First-principles data

compound & symmetry & system & functional & remark & result \\
\hline
gaseous Co(SiCl3)(CO) & - & name: carbonyl(trichlorosilyl)cobalt & binary-encounter-Bethe (BEB) theory on Hartree-Fock orbitals with an ωB97M-V threshold & not checked against measurements; its ionization threshold is unsure; Hartree-Fock's electronic state may differ from DFT's & σ_ion (total, electron impact, 70 eV) 17.4 Å²; σ_ion (total, electron impact, 100 eV) 17.1 Å²; σ_ion (total, electron impact, 200 eV) 14.0 Å²; σ_ion (total, electron impact, 500 eV) 8.49 Å²; σ_ion (total, electron impact, 1000 eV) 5.25 Å² \\
AlHCl2 on the Al-terminated (110) surface of Al3Ti & - & - & detailed balance with unit sticking on rev-vdW-DF2 & this method missed its lab check on binding energies & lg(k_des/s⁻¹) at T = 200 °C -3.0; lg(k_des/s⁻¹) at T = 300 °C 0.4; lg(k_des/s⁻¹) at T = 400 °C 2.8 \\
an extra La atom in hydrogenated amorphous silicon carbide (SiC:H) with 42% H & - & charge +1, mean over cells & PBEsol on r2SCAN geometries & not checked against measurements; the glass is a bond-switching model; a lower path may be missing & diffusion barrier for 10 Å of travel starting at the global-minimum site 2.49 eV \\
rhombohedral Al2O3 & R-3c & corundum-type structure, in shear on (0001) along [2-1-10], other stresses relaxed & PBEsol & the same calculation in r2SCAN missed its lab check & ideal shear strength (first maximum of the true stress) 18.8 GPa \\
monoclinic HfO2 & P21/c & Mn on Hf's site, charge -2, spin 5/2, about C1 symmetry, nucleus: Mn with 7 O at 2.09 to 2.44 Å, part of the defect and with the most spin & r2SCAN on HSE06 geometries & transition-metal guests' couplings missed their lab check; the orbital term is left out, and may be large & A_iso(⁵⁵Mn) -140 MHz; dipolar part T of the ⁵⁵Mn hyperfine interaction (A∥ = a_iso + 2T) -0.77 MHz \\
clean Ru(0001) & - & isopropoxodimethylaluminium adsorbed on a full inhibitor layer of butanethiol (bound by BuSH → C4H9S* + ½ H2; 5.7 per nm²), less one molecule per cell,, 1.57 nm² cell & optB88-vdW//r2SCAN+rVV10 & not checked against measurements & E_ads of the molecule (negative = bound) -0.77 eV \\
(0001) face of beta-Si3N4 carrying 6.0 NH2 sites and 6.0 NH sites per nm² & - & band of the rock of CH3 bonded to N (mixed with the rock of CH3 bonded to C; the lower in wavenumber of 2 such; 5 modes per cell) at the reacting site after the step N-H* + Hf(NEtMe)4 → N-Hf(NEtMe)3* + HNEtMe, 1.5 nm² cell & rev-vdW-DF2 & such values missed their lab check in r2SCAN+rVV10; the product may have lower forms & mean harmonic wavenumber weighted by IR intensity 1081 cm-1 \\
β-WB & - & r2SCAN structure, axes c < a < b & PBEsol + Boltzmann transport with a constant mean free path & not checked against measurements & orbital MR (B ⊥ I, Bλ = 100 T nm, three-axis average) 0.88 %; orbital MR (B ⊥ I, Bλ = 1000 T nm, three-axis average) 25 %; orbital Δρ/ρ (B ∥ I, three-axis average, Bℓ = 100 T nm) 0.48 %; orbital Δρ/ρ (B ∥ I, three-axis average, Bℓ = 1000 T nm) 14 % \\
2×1-reconstructed clean Ge(001) & - & reaction C2H4(g) → C2H4* (addition to dangling bonds; one C atom bonds to each site) at neighbouring atoms of two dimers in one row (bare Ge and bare Ge), 2.56 nm² cell & transition-state theory on r2SCAN+rVV10 & this method missed its lab check on barriers & log₁₀ of the rate of crossing the barrier from the gas, per free site, in s⁻¹, at p = 1 Torr and T = 300 °C 4.4; log₁₀ of the rate of crossing the barrier from the gas, per free site, in s⁻¹, at p = 1 Torr and T = 400 °C 4.1; log₁₀ of the rate of crossing the barrier from the gas, per free site, in s⁻¹, at p = 1 Torr and T = 500 °C 3.8; log10 of the rate constant in s⁻¹ from the adsorbed state at 300 °C 9.2; log10 of the rate constant in s⁻¹ from the adsorbed state at 400 °C 9.6; log10 of the rate constant in s⁻¹ from the adsorbed state at 500 °C 10.0 \\
the gas-phase ion-pair formation e⁻ + HtBu-amd → CH3C(NH)NC(CH3)3⁻ + tBu⁺ + e⁻ & - & parent molecule: N,N'-di-tert-butylacetamidine & B2GP-PLYP-D3(BJ)//ωB97X-D3(BJ) & not checked against measurements & thermochemical reaction threshold ΔE(0 K) 7.88 eV \\
gas-phase reaction Si(CH3)3(N(CH3)2) + Si(OCH3)(OSiH3)3 → Si(CH3)3(OCH3) + Si(OSiH3)3(N(CH3)2) & - & second reactant: a molecular model of a methoxy group; surface modeled: silica & r2SCAN-D4//ωB97X-D3(BJ) & not checked against measurements & 298 K reaction enthalpy -5.9 kJ/mol \\
nitrogen substituting for oxygen in amorphous InGaZnO4 with a low density of 5.24 g/cm³ & - & at an O site originally bonded to Ga at 1.81 Å, Ga at 1.86 Å, Zn at 2.00 Å & r²SCAN & a learned potential made the glass; not checked against measurements, and a related check on crystals missed; one site in one model; in a larger cell the conduction band may take its electrons & energy of reaction of ½N2 with the oxygen vacancy of charge 0 to give a filled site of charge -1 (Fermi level at the bottom of the conduction band, negative if energetically favourable) 1.05 eV; energy of reaction of ½N2 with the oxygen vacancy of charge +2 to give a filled site of charge -1 (Fermi level at the bottom of the conduction band, negative if energetically favourable) 0.26 eV \\
isolated neutral Sc–Bi diatomic system & - & lowest electronic state found & scalar-relativistic r2SCAN & - & energy difference ΔE between the second-lowest and lowest electronic configurations found at a separation of 1.2 Å 0.81 eV; energy difference ΔE between the second-lowest and lowest electronic configurations found at a separation of 1.3 Å 0.18 eV; energy difference ΔE between the second-lowest and lowest electronic configurations found at a separation of 1.4 Å 0.51 eV; energy difference ΔE between the second-lowest and lowest electronic configurations found at a separation of 1.5 Å 0.53 eV; energy difference ΔE between the second-lowest and lowest electronic configurations found at a separation of 1.6 Å 0.19 eV; energy difference ΔE between the second-lowest and lowest electronic configurations found at a separation of 1.8 Å 0.08 eV \\
CN* on Rh(211) & - & 1.07 nm² cell & r2SCAN+rVV10//rev-vdW-DF2 & the surface itself rearranges; may be far too high, as forms that rebuild the surface were set aside; the slab's lower magnetic state isn't used & average formation energy ΔE_form per adsorbed species at 12.2 adsorbates/nm², with gaseous CH4, NH3 and H2 as references 2.90 eV \\
aqueous Ti–N bond cleavage by HF and H3O⁺ in the Ti(OH)3-NH2 cluster model of an oxidized titanium nitride surface & - & 3 further explicit waters, etchant at 1 mol/L, its parts already together, a path on which the metal first binds the new group & B3LYP-D4/C-PCM & this method missed its lab check; the metal has fewer neighbors than in many solids, so may react far more easily than its film; the metal may hold too few waters; ωB97M-V's barriers on metals are below measured ones & Gibbs free energy rise ΔG (25 °C, between the two barrier-defining points of ωB97M-V) 41.1 kJ/mol \\
cubic RuAl & Pm-3m & under a constant hydrostatic pressure of 8 GPa, in tension along [111], other stresses relaxed, stress and strain counted from the hydrostatic state & PBEsol & not checked against measurements; in r2SCAN an instability sets in before the peak & tensile σ_ideal (first true-stress peak) 28.2 GPa; critical engineering strain ε_c at peak tensile stress 17.5 % \\
NiAl(110) surface carrying 4.3 adsorbed bromine atoms per nm², with no adsorbates beforehand & - & reaction Br(g) → Br(surface), 0.92 nm² cell & r2SCAN+rVV10 & this method missed its lab check & average reaction energy from zero to this coverage -3.13 eV \\
cubic Ni2ZnGe & Fm-3m & - & r2SCAN + Boltzmann transport & this method missed its lab check; the mean free path is too short for Boltzmann transport to be reliable & carrier mean free path of the electrons at 295 K, as the ρλ product over the electron-phonon resistivity 5.05 nm; current-weighted electron MFP at 295 K 6.75 nm \\
amorphous SiO2 with 4.1 OH per nm² & - & reaction [C5H13O2Si]* + Mo(PhEt)2 → [C5H13O2Si]Mo(PhEt)* + PhEt (Mo(PhEt)2 = bis(ethylbenzene)molybdenum) at a full inhibitor layer of trimethoxy(propyl)silane (bound by Si(nPr)(OMe)3 + H* → SiC5H13O2* + CH4O; 2.8 per nm²), 1.45 nm² cell, gas at 10 Pa & transition-state theory on rev-vdW-DF2//r2SCAN+rVV10 & not checked against measurements; from a constrained structure, not a true saddle; one patch of a glass that a learned potential made; the slab has a lower form; with estimated vibrations & Arrhenius activation energy of the reaction from the adsorbed state at 250 °C 2.94 eV; log10 of the forward rate constant from the adsorbed state (s⁻¹) at 250 °C -15.6; log10 of the reaction probability per surface collision at 250 °C -29.1 \\
initially clean Al(111) after adsorption of 1.2 Cl atoms per nm² & - & reaction Cl(g) → Cl(surface), 0.83 nm² cell & RPBE//r2SCAN+rVV10 & r2SCAN+rVV10 missed its lab check & average reaction energy from zero to this coverage -3.17 eV \\
non-crystalline In–Ga–Zn oxide with [In]:[Ga]:[Zn] = 1:2:1 & - & In atom (bonded to 5 O; 3.03 Å from the defect) at interstitial H (charge -1; as H on metal; nearest metals Zn at 1.7 Å, Ga at 1.9 Å, Zn at 2.6 Å, Ga at 2.9 Å and In at 3.0 Å) & r²SCAN & such values missed their lab check, which had only other elements; a learned potential made the glass; usually not the lowest form at this charge; includes a lasting rearrangement of the glass & quadrupole coupling constant C_Q of ¹¹⁵In -279 MHz; EFG tensor asymmetry 0.72 \\
diamond cubic Si & - & oxygen on a lattice site, neutral, O relaxed off the site, like an interstitial beside a vacancy, 1e20 defects/cm³, 300 K, relaxation-time approximation & r2SCAN + T-matrix and Boltzmann transport & this method missed its lab check & phonon frequency at 50% cumulative lattice thermal conductivity 1.4 THz; phonon mean free path at 50% cumulative thermal conductivity 620 nm \\
zinc-blende Ge0.5Si0.5 & - & tantalum substitutional on silicon, with the pure elements as reservoirs & r2SCAN with HSE06 band edges & not checked against measurements & energy of defect formation with the Fermi level at the gap centre 3.67 eV; most stable charge state with the Fermi level at midgap 0.00 e \\
ψ-Au3In2 & - & r2SCAN structure & r²SCAN & the lattice has imaginary phonons at 295 K in one or more functionals & mean Fermi velocity v_F 12.3 ×10⁵ m/s \\
non-crystalline In–Ga–Zn oxide with [In]:[Ga]:[Zn] = 3:1:2 & - & In atom (bonded to 5 O; 3.75 Å from the defect) at interstitial H (charge -1; as a hydroxyl; nearest metals Zn at 2.4 Å, Zn at 2.4 Å, Zn at 2.6 Å, In at 2.6 Å and In at 2.7 Å) & LAK on r2SCAN geometries & such values missed their lab check, which had only other elements; a learned potential made the glass; it may ionize in a larger cell; metals trap two of the electrons, and in HSE06 such forms are almost never as stable as charge +1 & quadrupole coupling constant C_Q of ¹¹⁵In -313 MHz \\
chd adsorbed on Si-terminated C54-TiSi2(111) & - & chd: 1,3-cyclohexadiene & detailed balance with unit sticking on rev-vdW-DF2 & this method missed its lab check on binding energies & lg(k_des/s⁻¹) at T = 200 °C 9.9; lg(k_des/s⁻¹) at T = 300 °C 11.3; lg(k_des/s⁻¹) at T = 400 °C 12.3 \\
SiFI2/t-WSi2(112) (Si-terminated) & - & - & optB88-vdW//rev-vdW-DF2 & the same calculation in rev-vdW-DF2 missed its lab check; the surface itself rearranges; some starts fell apart, so it may be short-lived & formation energy w.r.t. HF(g) + SiH4(g) + HI(g) + H2(g) -4.02 eV \\
polar orthorhombic (Pca21) HfO2 with Cd on 3.12% of the cation sites and compensating vacancies on 1.56% of the O sites & - & stress-free, one quasi-random Hf31CdO63 cell, uniform polarization reversal through the tetragonal structure & r2SCAN+rVV10 & not checked against measurements & polarization switching barrier 68.2 meV per formula unit; total energy change on polarization reversal with the dopant configuration frozen 13.0 meV per formula unit; spontaneous polarisation along c, taken as half the switched charge 49.9 μC/cm2 \\
gaseous triplet CuH2(hfac) & - & hfac: hexafluoroacetylacetonate & ωB97X-D3(BJ) & a species has a lower, rearranged form; a species is a high-lying triplet, not what would really form & μ_tot 0.74 D \\
neutral aqueous hydrolysis of SiCl3-Cl at the Si–Cl bond & - & 3 further explicit waters, in pure water, associative path & LC-ωPBE-D3(BJ)/SMD//B3LYP-D4 & this method missed its lab check & Gibbs free energy of the reactant complex relative to the separated reactants at 25 °C 26.0 kJ/mol; G(TS1) − G(separated reactants) for Si–O formation at 25 °C 50.9 kJ/mol; free energy of intermediate 1 (adduct) at 25 °C with respect to the separated reactants 19.2 kJ/mol; G_rel of the 2nd TS (H transfer, 25 °C, reference: reactants at infinite separation) 22.3 kJ/mol; ΔG(separated reactants → adduct Int2) at 25 °C 5.0 kJ/mol; ΔG(TS3, Si–Cl cleavage) vs. separated reactants at 25 °C 8.6 kJ/mol \\
unsupported 8-cation-layer (011) slab cleaved from ferroelectric o-ZrO2 (Pca21) & - & polar axis c, with 1 × (O²⁻ added on the positive face and O²⁻ taken off on the negative face) per 38 Å² cell & LDA on r2SCAN+rVV10 geometries & not checked against measurements; it may have no barrier to the lower form; only metastable & ΔE_vac (P+ surface minus P− surface) 1.31 eV \\
C on O's site in a stack of monoclinic HfO2(010) between TiN(001) electrodes & - & 2.2 Å from the electrode's outer plane at interface 1, at a site bonded to 3 Hf + 1 Ti, 9.4×10¹³ per cm² & HSE06 & one site in one model; includes another atom's leaving its site; includes a wider rearrangement of the stack; only its sign was checked against measurements & shift of the metal/oxide barrier for electrons (positive toward higher effective work function) 0.14 eV \\